Calculations on ordered Cs0.5Li0.5F (P4/mmm, #123) with PET-OMAD-S (machine-learned potential) (remark: doubtful: the cell and its end members may not have kept one structure) yield a mixing enthalpy with respect to Fm-3m LiF and Fm-3m CsF of 488.4 meV atom⁻¹.